We ran RPBE ΔSCF on r²SCAN+rVV10 geometries on a surface Mo atom (bonded to H and 10 Mo, and to C of the adsorbate; level with the adsorbate-free surface's top heavy atom) beside reacted AlEt3 (split into C4H10Al (on Mo) and C2H5 (on Mo)) on adsorbate-free Mo(110) (θ = 0.89 nm⁻²) (remark: its lab check passed, but had no case like this; other products may be lower) and found that its Mo 3d5/2 binding energy (referenced to the Fermi level, calibrated to one measured line) is 227.74 eV and its Mo 3d5/2 CLS relative to the substrate component is -0.15 eV.